Simulation summary

Crystal, Space group, Method, Total DOS at the Fermi energy [states/eV per atom], Mean Fermi speed [10⁵ m/s], Degree of spin polarisation around EF [%], Maximum site-projected spin moment [Bohr magnetons]
tetragonal Co1 Fe2 Ni1, No. 123, PBEsol, 1.081, 3.103, -41.86, 2.539